First-principles data

- BiInSn$_6$Te$_8$ [#131]: DFT (r2SCAN) formation energy -0.25 eV/atom